Hf(HCl)CpNCl2 adsorbed on Hf/N-terminated HfN(100) by rev-vdW-DF2 (remark: an adsorbate's ring lies on the surface, and has nearly left its metal; some starts fell apart, so it may be short-lived) -> shortest bond from adsorbate Hf to surface N 2.21 Å, shortest bond from adsorbate Hf to surface Hf 3.01 Å, shortest bond from adsorbate C to surface Hf 2.38 Å, shortest bond from adsorbate Cl to surface Hf 2.58 Å, shortest bond from adsorbate N to surface Hf 1.98 Å, longest C-C bond length within the adsorbate 1.49 Å